| compound | symmetry | system | theory | remark | surface energy σ [J m⁻²] | experimental value |
|---|---|---|---|---|---|---|
| antiperovskite Ba3SnO(110) | - | differently terminated | PBE | - | 0.73 | - |
| Sc2Rh3Bi | P4/mmm | (001) surface | r2SCAN+rVV10 | - | 0.77 | - |
| KIr2B2H(001) | P4/mmm | - | r2SCAN | - | 0.36 | - |
| K2Pd3As(10-11) | R-3m | differently terminated | r2SCAN | - | 0.54 | - |
| Sc2SnC | P63/mmc | (0001) surface | r2SCAN | - | 1.73 | - |
| Pt5AgP(001) | P4/mmm | differently terminated | r2SCAN+rVV10 | - | 1.85 | - |
| Ca3Ir4Ge4(111) | I-43m | - | r2SCAN+rVV10 | - | 1.61 | - |
| BaAlGe(10-11) | P-6m2 | - | r2SCAN+rVV10 | - | 0.72 | - |
| Ra3BiBO3(0001) | R3m | - | r2SCAN+rVV10 | may be polar | 0.66 | - |
| cubic SrVO3(100) | Pm-3m | - | r2SCAN | - | 1.26 | - |
| Bi2O3 | P-3m1 | (01-11) surface | r2SCAN+rVV10 | - | 0.34 | - |
| L12 VIr3(221) | - | - | PBE | - | 2.82 | - |
| A15 Mo3Al(100) | Pm-3n | - | PBE | - | 2.75 | - |
| AcRuGe(110) | I41md | - | r2SCAN | - | 1.10 | - |
| BaAgBi(10-11) | P63/mmc | differently terminated | r2SCAN | - | 0.72 | - |
| CsTaN2(112) | I-42d | - | r2SCAN+rVV10 | may be polar | 1.77 | - |
| Sc2AlF9(10-10) | P-3m1 | - | r2SCAN | may be polar | 2.31 | - |
| LaCuZnAs2 | P3m1 | (01-11) surface | r2SCAN | - | 0.51 | - |
| BaAuSi(10-11) | P-6m2 | - | PBE | - | 0.55 | - |
| ZnSe(100) | - | - | r2SCAN+rVV10 | - | 0.73 | ZnSe (F-43m): surface energy = 0.6 J/m² ((110) face, fracture energy, fracture experiments) |
| BaSrAuGa(111) | F-43m | - | r2SCAN+rVV10 | - | 0.62 | - |
| Hf2CO2(0001) | P-3m1 | - | r2SCAN | - | 0.49 | - |
| Heusler Ru2TiSi(311) | - | - | r2SCAN+rVV10 | - | 3.48 | - |
| AuBe | Pm-3m | (100) surface | PBE | perhaps lowered by a distortion | 1.02 | - |